Computed values

Zn15GeS16 [I-43m], (110) facet by r²SCAN (remark: perhaps lowered by a distortion) => surface energy per unit area 0.68 J m⁻²
TlPO3 [P2_1/c], (20-1) facet by r²SCAN (remark: perhaps lowered by a distortion) => surface energy per unit area 0.26 J m⁻²
Al2S3 [Cc] by r²SCAN => K0 36 GPa
W2CuNd6O13Cl5 [P-1], (100) facet by r²SCAN => Ead (intact H2, r2SCAN) -0.44 eV
Nb3TiS6 [P6_3/mcm] by r2SCAN+rVV10 => modulus of rigidity 74 GPa, E 179 GPa
Sn4Cd4AgRh4Li3 [P-42m] by HSE06 => calculated band gap 0.00 eV
Ba8HfIr4Ta3O24 [Pm-3m], (110) surface by r²SCAN => surface energy per unit area 1.59 J m⁻²
Sc3As2S [Immm] by r²SCAN => K0 95 GPa